Calculated properties

| formula | system | theory | remark | effective coordination number of Al | mean interatomic distance from Al to its bonded neighbors [Å] | effective coordination number of Zr | mean interatomic distance from Zr to its bonded neighbors [Å] | effective coordination number of Ta | mean interatomic distance from Ta to its bonded neighbors [Å] |
|---|---|---|---|---|---|---|---|---|---|
| tetragonal (P42/nmc) ZrO2 with Al on 6.25% of the cation sites and Ta on 6.25% of the cation sites | clamped to the polar phase's (001) plane at +2% biaxial strain, in its own lowest orientation, one quasi-random Zr28Al2Ta2O64 cell | r2SCAN+rVV10 | the tetragonal cell is distorted, and is tetragonal only on average | 4.0 | 1.809 | 6.0 | 2.128 | 5.7 | 1.997 |